DFT results

* Ru (0001), bare, reaction Ru(tmm)(CO)3 → C7H5O3Ru* + H* (by C-H scission; Ru(tmm)(CO)3 = tricarbonyl(trimethylenemethane)ruthenium) at a full inhibitor layer of diethyl disulfide (bound by Et2S2 → 2 C2H5S*; 2.5 per nm²), 1.57 nm² slab cell, gas phase at 10 Pa: transition-state theory on r²SCAN+rVV10 (remark: not checked against measurements; an unconfirmed saddle; assumes that the H is carried off; the inhibitors move aside, over an unknown barrier; with estimated vibrations) log10(net TOF / s⁻¹) at 150 °C, without competing reactions -8.5, log10(net TOF / s⁻¹) at 250 °C, without competing reactions -7.1, log10(net TOF / s⁻¹) at 350 °C, without competing reactions -6.2
* amorphous SiO2 with 4.1 OH/nm², reaction O-[C5H10F3Si]* + MoO2Cl2 → O-MoOCl2(O[C5H10F3Si])* at a full inhibitor layer of (dimethylamino)dimethyl(3,3,3-trifluoropropyl)silane (bound by SiMe2(C2H4CF3)(NMe2) + H* → SiC5H10F3* + C2H7N; 2.1 per nm²), less one molecule per cell,, 1.45 nm² slab cell, gas phase at 10 Pa: transition-state theory on ωB97M-V//r²SCAN+rVV10 (remark: not checked against measurements; one patch of a glass that a learned potential made; the product can fall back, so it assumes a further step that takes 1 s; the slab has a lower form; with estimated vibrations) log10(net TOF / s⁻¹) at 250 °C, without competing reactions -10.9, log10(net TOF / s⁻¹) at 400 °C, without competing reactions -10.9, log10(net TOF / s⁻¹) at 550 °C, without competing reactions -11.6